Computed values

compound	symmetry	system	theory	remark	result
Ag3TaSe2Te2	Cmm2	neutral Ta vacancy, 32-atom cell	LDA	doubtful: the moment doesn't fit the electron count, so bands are partly filled on this k-mesh	theoretical largest energy gap near the Fermi level 1.074 eV; theoretical energy of the lowest unoccupied state relative to the highest occupied state 0.000 eV
Sn2InSbTe5	P21	-	r2SCAN+rVV10	-	theoretical minimum direct band gap 1.146 eV
AuInTe2	Pbcn	neutral interstitial lithium atom, 32-atom cell	rev-vdW-DF2	-	theoretical largest energy gap near the Fermi level 0.986 eV; theoretical energy of the lowest unoccupied state relative to the highest occupied state 0.000 eV
LaIrO4	P21/c	-	MACE-MPA-0 (machine-learned potential)	without LO-TO splitting	highest-frequency Γ mode without LO–TO splitting 626 cm^-1